Simulation summary

compound; case; theory; remark; result
aqueous conversion of [Zn(C8H4O4)(H2O)5] (octahedral, singlet, ligand bound by 1 carboxyl O) to [Zn(C8H4O4)(H2O)4] (trigonal bipyramidal, singlet, ligand bound by 1 carboxyl O); "balanced by liquid water; ligand, in any protonation state: phthalate"; PBE0-D3(BJ)/SMD//B3LYP-D4 with no outer waters; not checked against measurements; ΔG° at 25 °C 7.1 kJ mol⁻¹
gaseous ZrHCl2; name: dichlorohydridozirconium; ωB97X-D3(BJ); -; "q_Hirshfeld(Zr) 0.59 e; q_Hirshfeld(H) -0.18 e; Hirshfeld (stockholder) charge of each Cl atom -0.20 e; Hirshfeld spin on Zr 0.97; Hirshfeld spin on H 0.00; Hirshfeld spin population per Cl atom 0.01"
missing oxygen atom in an amorphous InGaZnO₄ network quenched at 3 K/ps; model 5 (168 atoms/cell); HSE06 (relaxed in HSE06); "a learned potential made the glass; not checked against measurements; the RPA puts such levels lower in energy"; energy of the conduction band minimum relative to the (+2/0) transition level, between each charge state's most favourable site -0.17 eV
zinc-blende AlP; As substitutional on Al, charge state 0, 1×10²⁰ defects per cm³; HSE06 (partly with r2SCAN force constants) + T-matrix and Boltzmann transport; "the same calculation in r2SCAN missed its lab check; from a small supercell, whose images affect the defect strongly"; "lattice thermal conductivity κL at 300 K for a boundary mean free path of 20 nm 10.0 W/(m K); lattice thermal conductivity κL at 300 K for a boundary mean free path of 100 nm 17.8 W/(m K); lattice thermal conductivity κL at 300 K for a boundary mean free path of 1000 nm 25.5 W/(m K)"